Simulation summary

| formula | case | theory | remark | O K-edge XAS centroid shift std. dev. (1σ, 16 sites) [eV] | shift of the centroid of the O K-edge absorption (relative to the same atom without the defect, mean over the 3 sites where it's bonded to 2 In) [eV] | average shift in the center of gravity of the O K-edge absorption relative to the same atom without the defect (5 sites with 2 In and 1 Zn nearest neighbors) [eV] | shift of the centroid of the O K-edge absorption (relative to the same atom without the defect, mean over the 5 sites where it's bonded to 3 In) [eV] |
|---|---|---|---|---|---|---|---|
| amorphous In-Ga-Zn-O (In:Ga:Zn = 4:1:1) | hydroxyl's O at interstitial H (charge +1) | r2SCAN with half a core hole | such values missed their lab check; a learned potential made the glass; some sites aren't minima in HSE06; some sites include a lasting rearrangement of the glass | 0.21 | 1.53 | 1.53 | 1.50 |